DFT results

Task: estimate the r2SCAN+rVV10+SOC result for Zr2TaIr in P42/mmc (on the lattice of Ti2TaIr).
Answer: density of states within about 0.2 eV of the Fermi level 0.722 states/eV per atom

Q: What does PBEsol+SOC give for BaSrZnGe in R3m?
A: The density of states within about 0.2 eV of the Fermi level is 0.508 states/eV per atom and the mean Fermi velocity is 2.604 10⁵ m/s.

Q: What does hybrid DFT (HSE06) give for Ta6O in C2/m (+2.4% biaxial strain in the (001) plane)?
A: The density of states within about 0.2 eV of the Fermi level is 0.388 states/eV per atom, the energy relative to the unstrained cell is 18.79 meV/atom and the mean in-plane stress, positive in tension is 7.592 GPa.

Q: What does WC give for CrB-type YSi?
A: The density of states within about 0.2 eV of the Fermi level is 0.529 states/eV per atom and the mean Fermi velocity is 4.343 10⁵ m/s.

Q: What does DFT-LDA give for SrRhSn in P4/nmm (+3% uniaxial strain along [110]) (remark: doubtful: the result may owe much to the strain of another method's geometry)?
A: The density of states within about 0.2 eV of the Fermi level is 0.894 states/eV per atom.

Q: What does DFT (PBEsol) give for BaPdIn in P-6m2?
A: The density of states within about 0.2 eV of the Fermi level is 0.786 states/eV per atom, the mean Fermi velocity is 4.595 10⁵ m/s, the elastic constant C11 is 69.62 GPa, the elastic constant C12 is 74.34 GPa, the elastic constant C13 is 30.73 GPa and the elastic constant C33 is 39.60 GPa.

Q: What does DFT (r2SCAN) give for NaIn3 in I4/mmm?
A: The density of states within about 0.2 eV of the Fermi level is 0.398 states/eV per atom and the mean Fermi velocity is 10.74 10⁵ m/s.

Task: estimate the DFT (r2SCAN) result for CaSrAgGa in F-43m.
Answer: density of states within about 0.2 eV of the Fermi level 0.710 states/eV per atom, mean Fermi velocity 5.464 10⁵ m/s, Drude plasma energy (mean over directions) 4.791 eV and resistivity times mean free path, ρλ (mean over directions) 13.28 10⁻¹⁶ Ω m²

Q: What does optB88-vdW give for YAg in Cmcm?
A: The density of states within about 0.2 eV of the Fermi level is 0.922 states/eV per atom and the mean Fermi velocity is 2.910 10⁵ m/s.

Q: What does vdW-DF3-opt1 give for TiTa7 in P4/mmm?
A: The density of states within about 0.2 eV of the Fermi level is 1.574 states/eV per atom.

Q: What does hybrid DFT (HSE06) give for TaTiSi in P-62m?
A: The density of states within about 0.2 eV of the Fermi level is 0.413 states/eV per atom.

Q: What does MS2 give for TiIr in Cmmm (-1.5% biaxial strain in the (001) plane)?
A: The density of states within about 0.2 eV of the Fermi level is 0.660 states/eV per atom and the mean Fermi velocity is 3.721 10⁵ m/s.

Q: What does DFT (PBEsol) give for HfTa2CN2 in I4mm?
A: The density of states within about 0.2 eV of the Fermi level is 0.290 states/eV per atom, the shear modulus (Hill average) is 166.1 GPa, the Young's modulus (Hill average) is 422.9 GPa, the elastic constant C11 is 557.8 GPa, the elastic constant C12 is 308.9 GPa and the elastic constant C13 is 133.4 GPa.

Q: What does DFT (r2SCAN) give for FePtAl2 in P4/mmm?
A: The density of states within about 0.2 eV of the Fermi level is 0.205 states/eV per atom and the mean Fermi velocity is 6.153 10⁵ m/s.

Task: estimate the LAK result for Rh2PtAl3 in P4/mmm (on the lattice of Rh2CuAl3).
Answer: density of states within about 0.2 eV of the Fermi level 0.439 states/eV per atom

Q: What does DFT (r2SCAN) give for Ca2CdNSb in P4/mmm?
A: The density of states within about 0.2 eV of the Fermi level is 0.077 states/eV per atom.

Q: What does DFT (r2SCAN) give for Hf2RuCu in Fm-3m?
A: The density of states within about 0.2 eV of the Fermi level is 0.672 states/eV per atom and the mean Fermi velocity is 3.915 10⁵ m/s.

Task: estimate the DFT (r2SCAN) result for CaYPt4Ga2 in P-6m2.
Answer: density of states within about 0.2 eV of the Fermi level 0.435 states/eV per atom

Task: estimate the DFT-LDA result for BaN2 in I4/mmm.
Answer: density of states within about 0.2 eV of the Fermi level 0.546 states/eV per atom and mean Fermi velocity 5.768 10⁵ m/s

Q: What does hybrid DFT (HSE06) give for Ir5ZnAl4 in P4/mmm?
A: The density of states within about 0.2 eV of the Fermi level is 0.106 states/eV per atom.

Q: What does DFT (PBEsol) give for Cd4SnSb in P4/mmm?
A: The density of states within about 0.2 eV of the Fermi level is 0.473 states/eV per atom, the Drude plasma energy (mean over directions) is 5.331 eV, the Drude plasma energy (in the basal plane) is 4.806 eV, the Drude plasma energy (along c) is 6.249 eV, the resistivity times mean free path, ρλ (mean over directions) is 15.61 10⁻¹⁶ Ω m² and the resistivity times mean free path, ρλ (in the basal plane) is 19.59 10⁻¹⁶ Ω m².

Q: What does hybrid DFT (HSE06) give for Cu3In2 in P-3m1?
A: The density of states within about 0.2 eV of the Fermi level is 0.219 states/eV per atom.

Task: estimate the DFT-LDA result for CaTe2 in I4/mcm.
Answer: density of states within about 0.2 eV of the Fermi level 0.203 states/eV per atom

Q: What does DFT-LDA give for TiNiCu in I4mm?
A: The density of states within about 0.2 eV of the Fermi level is 0.493 states/eV per atom, the mean Fermi velocity is 3.470 10⁵ m/s, the Drude plasma energy (mean over directions) is 3.870 eV, the Drude plasma energy (in the basal plane) is 4.081 eV, the Drude plasma energy (along c) is 3.411 eV and the resistivity times mean free path, ρλ (mean over directions) is 13.22 10⁻¹⁶ Ω m².

Q: What does vdW-DF3-opt2 give for Cu2IrAg in Pmmm?
A: The density of states within about 0.2 eV of the Fermi level is 0.905 states/eV per atom and the mean Fermi velocity is 3.503 10⁵ m/s.

Q: What does hybrid DFT (HSE06) give for AgTaSe3 in Cmcm (on the lattice of AgTaS3)?
A: The density of states within about 0.2 eV of the Fermi level is 0.050 states/eV per atom.

Q: What does r2SCAN+rVV10 give for LiMn3S4F2 in P-3m1 (+1% uniaxial strain along [11-20])?
A: The density of states within about 0.2 eV of the Fermi level is 0.264 states/eV per atom, the spin polarisation near the Fermi level is 94.09 %, the largest spin moment on one atom is 4.155 μB, the energy relative to the unstrained cell is 0.406 meV/atom and the uniaxial stress, positive in tension is 0.866 GPa.

Task: estimate the DFT (PBEsol) result for Mg2Y3Hf in P4/mmm.
Answer: density of states within about 0.2 eV of the Fermi level 1.068 states/eV per atom, shear modulus (Hill average) 27.07 GPa, Young's modulus (Hill average) 68.35 GPa, elastic constant C11 81.47 GPa, elastic constant C12 21.94 GPa and elastic constant C13 40.41 GPa

Q: What does vdW-DF2 give for Lu3GaN in Pm-3m?
A: The density of states within about 0.2 eV of the Fermi level is 0.401 states/eV per atom.

Q: What does rVV10 give for 1T-TaSe2 (+0.8% uniaxial strain along [11-20])?
A: The density of states within about 0.2 eV of the Fermi level is 0.568 states/eV per atom, the mean Fermi velocity is 4.822 10⁵ m/s, the energy relative to the unstrained cell is 0.573 meV/atom and the uniaxial stress, positive in tension is 0.914 GPa.

Task: estimate the DFT-LDA result for La2Cu3Ge in Pmm2.
Answer: density of states within about 0.2 eV of the Fermi level 0.620 states/eV per atom

Task: estimate the DFT (PBEsol) result for ScTaC2 in R-3m.
Answer: density of states within about 0.2 eV of the Fermi level 0.148 states/eV per atom, shear modulus (Hill average) 183.1 GPa, Young's modulus (Hill average) 440.7 GPa, elastic constant C11 499.2 GPa, elastic constant C12 121.8 GPa and elastic constant C13 133.1 GPa